{"compound": "bare GaSb(110)", "system": "etch step (*Sb)2GaF → the surface without it + GaF(g) (GaF leaving; once the site has reacted with 1 HF), 1.58 nm² cell", "method": "r2SCAN+rVV10", "remark": "it's only for a move to another site; the saddle may be that of another motion", "Bader charge of the reacting Ga atom at the transition state [e]": 0.88}
{"compound": "bare beta-Ga2O3(010)", "system": "ligand transfer O* + BF3 → O-BF2* + F*, which hands F to a top Ga atom (originally bonded to 3 O), A = 1.37 nm² per surface cell", "method": "r2SCAN+rVV10", "remark": "the surface is metastable, as it has a lower form", "Bader charge of the reacting Ga atom at the transition state [e]": 2.00, "Bader charge of the reacting O atom at the transition state [e]": -1.52, "Bader charge of the reacting B atom at the transition state [e]": 2.49, "Bader charge of the reacting F atom at the transition state [e]": -0.74}